DFT results

Q: What does r²SCAN give for Hf on Zn's site in wurtzite ZnO in P63mc (charge +2)?
A: The distance between Hf and its 3 nearest O neighbours is 1.96 Å, the spring constant along the Hf–O axis for each of the 3 nearest O atoms is 17.9 eV/Å², the Hf–O distance (4th nearest O atom) is 1.97 Å and the Hf–O stretching force constant for the 4th nearest O atom is 16.7 eV/Å².